DFT results

PBEsol on HSE06 geometries run on α-quartz SiO2 in P3221, Ga on Si's site next to interstitial K, charge +1, spin 1/2, about C1 symmetry, nucleus: Si with 4 O at 1.60 to 1.62 Å, 3.53 Å from the atom with the most spin (remark: HSE06, which gave the structure, may spread the hole too far; the isotropic part lacks core polarization) finished: A_iso(²⁹Si) = 9.60 MHz, ²⁹Si anisotropic hyperfine parameter b (with A∥ = a + 2b) = -0.34 MHz
r²SCAN ΔSCF run on amorphous Ga-Zn mixed oxide with a molar Ga-to-Zn ratio of 1:2, Zn atom (with a share of the trapped electrons; neighbours O at 1.94 and 1.94 Å; nearest metal Ga at 2.47 Å; 1.29 Å from the defect) at an O vacancy (charge 0; the missing O was bonded to 1 Ga and 2 Zn; nearest metals Zn at 1.3 Å, Ga at 1.6 Å, Zn at 2.2 Å, Zn at 3.4 Å and Ga at 3.4 Å) (remark: not checked against measurements; a learned potential made the glass) finished: Zn 2p core-level binding energy shift relative to the Zn average in the defect-free film = 0.04 eV
r²SCAN+rVV10 run on 4H-SiC(0001) with each top Si singly capped by H, 12.2 H per nm² of which are replaced by Br, 0.98 nm² slab cell (remark: a rebuilt layer, which a real surface needn't reach; on the hexagonally stacked one of this polytype's two terraces; this method missed its lab check on level shifts) finished: change in the vacuum level from the unmodified surface, with potentials aligned deep in the slab = 0.25 eV
r²SCAN run on amorphous Ga-Zn oxide (Ga:Zn = 1:5), Zn atom (bonded to 5 O; 2.78 Å from the defect) at interstitial H (charge +1; as a hydroxyl; nearest metals Zn at 2.4 Å, Zn at 2.5 Å, Zn at 2.5 Å, Zn at 2.6 Å and Zn at 2.8 Å) (remark: such values missed their lab check; a learned potential made the glass; includes a lasting rearrangement of the glass) finished: C_Q (e²qQ/h) of ⁶⁷Zn = 24.8 MHz, asymmetry η_Q of the quadrupole coupling tensor = 0.61
r²SCAN-D4//ωB97X-D3(BJ) run on gas-phase dissociative electron attachment e⁻ + NbF4(NEtMe) → NbF4 + NEtMe⁻ (remark: not checked against measurements) finished: thermodynamic threshold energy at 0 K = 2.57 eV
DD-RSH-CAM run on Al8SbAs7 in F-43m, H interstitial (H_i), atomically ordered alloy (remark: a lower state may be missing; this method missed its lab check) finished: (+/-) level relative to the valence band maximum = 0.74 eV, (+/-) level's depth below the conduction band minimum = 1.05 eV
r²SCAN run on Al5Mo in R-3c, rearranged defect that began as C on Al's site, begun on the 12c Al site (remark: not checked against measurements; a host atom left its site as it relaxed) finished: E_f − E_f,min for C sites, Al-rich limit bounded by zero native defect formation energy = 1.43 eV, E_f − E_f,min for C sites, Mo-rich limit bounded by zero native defect formation energy = 0.71 eV, formation energy relative to the most stable C site, at the midpoint of the chemical potential range = 0.98 eV
r²SCAN on r²SCAN+rVV10 geometries run on a free-standing (011) film of 8 cation layers cut from polar orthorhombic (Pca21) ZrO2, polar axis c, with 1 × (3 O replaced by 2 N) on each face per 38 Å² cell (remark: not checked against measurements; includes the effect of the field from its faces' net charge; the bare film is only metastable) finished: oxygen-to-nitrogen exchange reaction energy of the bare film with NH3, evolving H2O, per 3 O replaced by 2 N (negative when favoured) = 4.109 eV
harmonic transition-state theory on optB88-vdW//rev-vdW-DF2 run on I atom transfer from adsorbed AlHI2 to the Al-terminated Ni2Al3(10-11) surface, leaving AlHI* (remark: the same calculation in rev-vdW-DF2 missed its lab check on barriers) finished: log10 of the rate constant of the forward reaction in s⁻¹ at 200 °C = 8.9, log10 of the rate constant of the forward reaction in s⁻¹ at 300 °C = 9.5, log10 of the rate constant of the forward reaction in s⁻¹ at 400 °C = 9.9, log10 of the backward rate constant in site⁻¹ s⁻¹ at 300 °C and unit coverages = 8.7, log10 of the reactive sticking coefficient at 300 °C = 0.0
DD-PBE0 on HSE06 geometries run on HfO2 in Pca21, N on O's site next to Zr on Hf's site, charge 0, spin 1/2, on the O site with 3 Hf at a mean 2.10 Å, about C1 symmetry, nucleus: O with 4 Hf at 2.12 to 2.26 Å, 2.8 Å from the atom with the most spin (remark: the electron may be partly the host's own) finished: isotropic hyperfine parameter a for ¹⁷O = -8.47 MHz, ¹⁷O anisotropic hfi parameter (A∥ − a)/2 = -4.31 MHz, quadrupolar coupling constant χ of oxygen-17 = -1.13 MHz, net spin within the atom's Voronoi cell = 0.025 electrons
r²SCAN run on Si2CN4 in Aea2, Sn on Si's site finished: closest tin–nitrogen distance, charge state 0 = 1.99 Å, off-center displacement of Sn (charge state 0) = 0.27 Å, closest tin–nitrogen distance, charge state -2 = 2.19 Å, off-center displacement of Sn (charge state -2) = 0.81 Å
HSE run on hexagonal La2O3 in P-3m1, Sb on La's site, net spin 0 μB at charge 0 and 1 μB at charge -1 (remark: one charge is never the lowest (negative U)) finished: configuration coordinate displacement ΔQ for the 0/-1 transition = 7.06 amu^½ Å, peak atomic displacement for the 0/-1 charge-state pair = 0.55 Å